Simulation summary

Compound  Space group  Method  Remark  ΔHf [eV atom⁻¹]
GaB3N2As2  Cm  r²SCAN+D3(BJ)  doubtful: it includes the strain energy of another functional's geometry  -0.2
cubic AuAlCr₄S₈  F4̄3m  MACE-MPA-0 (machine-learned potential)  -  -0.7